DFT results

LDA gives orthorhombic Ca2SnTe3 (#71) (remark: doubtful: it includes the strain energy of another functional's geometry) an E_form of -1.2 eV atom⁻¹.
r2SCAN predicts that an In_Ca center in tetragonal calcium sulfate (#88) (1 in 8) has a total magnetization of the cell of 1 μ_B and a max. atomic spin moment ms of 0.414 μ_B.